DFT results

O1-NiO₂ (wavelength: 589) was studied in HSE06 with independent particles, at 589 nm, where its HSE06 refractive index at 589 nm (for photon energies below the direct gap) equals 3.14 and its optical birefringence at λ = 589 nm calculated from HSE06 bands (provided ħω is below the direct bandgap) equals 0.673.